Compound	Symmetry	System	Theory	Specific surface energy [J m⁻²]
Pb6S5	C2/m	(131) surface, ending in Pb6S5 over Pb6S5	r2SCAN+rVV10	0.34
Y5Ga3	P4/ncc	(101) surface, ending in Y over half a plane of Ga, Y and 2 Ga	DFT-r2SCAN	1.27
(10-12) Ca3S2Se surface	P-3m1, no. 164	top layer Ca3S2Se, then Ca3S2Se	DFT-r2SCAN	0.48
(010) Ag2Cu2O6Te surface	C2/m, no. 12	top layer AgCuO2, then TeO2	DFT-r2SCAN	0.84
(010) CaCu2F8Ga surface	C2/m, no. 12	top layer 2 F, then CaCu2GaF4	DFT-r2SCAN	0.25
(010) La4MnSe7 surface	Cm, no. 8	top layer La4MnSe7, then La4MnSe7	r2SCAN+rVV10	0.77
Sc2Se3	C2/c	(131) surface, ending in Sc2Se3 over Sc2Se3	DFT-r2SCAN	0.46
Ca2SnO2S2	C2/m	(001) surface, ending in S over Ca	DFT-r2SCAN	0.44
(010) alluaudite-type In2Na3O12P3 surface	-	top layer a half layer of Na2O4, then Na	DFT-r2SCAN	0.91
Y2Ru2O7	Fd-3m	(100) surface, ending in half a plane of Y2Ru2 over O	DFT-r2SCAN	2.15
(111) FeNi2Rh surface	P4/mmm, no. 123	top layer FeNi2Rh, then FeNi2Rh	DFT-r2SCAN	2.18
FeIr3	Pm-3m	(111) surface, ending in FeIr3 over FeIr3	DFT-r2SCAN	2.30
(001) ErSiTi surface	P4/nmm, no. 129	top layer Er, then Si	DFT-r2SCAN	0.91
(10-11) La6O12Ta surface	R-3, no. 148	top layer O, then O and La	DFT-r2SCAN	0.91
(111) Mg2N3Ta surface	C2/m, no. 12	top layer MgTaN2, then N	DFT-r2SCAN	1.83
(011) Mn3O12P3Sr surface	Imma, no. 74	top layer a half layer of MnO4, then 2 Mn	r2SCAN+U	1.03
(01-12) B2GeMnO6 surface	R-3, no. 148	top layer B, then O	r2SCAN+U	1.02
(1-10) BaF6Mo surface	P-1, no. 2	top layer F, then F and F	r2SCAN+U	0.26
(101) GaZr2 surface	I4/mcm, no. 140	top layer Zr, then Ga	DFT-r2SCAN	1.80
(001) AgBa3 surface	Cmcm, no. 63	top layer Ba, then BaAg	DFT-r2SCAN	0.32
(010) AlO3V surface	P-1, no. 2	top layer O, then Al	r2SCAN+U	1.93
(110) S4V5 surface	I4/m, no. 87	top layer S, then V	DFT-r2SCAN	0.68
(001) CaLaN2Rh2 surface	P-4m2, no. 115	top layer a half layer of Ca, then RhN	DFT-r2SCAN	1.23
(001) RuSi2TiY surface	I-4m2, no. 119	top layer a half layer of Y, then Si	DFT-r2SCAN	2.08
(110) AlGaTe4Zn surface	I-4, no. 82	top layer a half layer of GaTe2, then Te	r2SCAN+rVV10	0.61
BaPtF6	R-3m	(01-12) surface, ending in F over 2 F	DFT-r2SCAN	0.52
(110) Heusler Ag2InY surface	-	top layer Ag2InY, then Ag2InY	DFT-r2SCAN	1.14
(111) Al4Mg2O18Si5 surface	Cccm, no. 66	top layer a half layer of O, then O	DFT-r2SCAN	1.71
(001) HgO4W surface	C2/c, no. 15	top layer a half layer of Hg, then 2 O	DFT-r2SCAN	0.55
(011) AsO4Rb3 surface	Pnma, no. 62	top layer Rb, then RbO	DFT-r2SCAN	0.28
(10-10) low-temperature phase BiMn surface	P63/mmc, no. 194	top layer Bi, then 2 Mn	DFT-r2SCAN	0.63
(103) As2Ba2O2Zn3 surface	I4/mmm, no. 139	top layer a half layer of ZnO, then BaZn	DFT-r2SCAN	0.68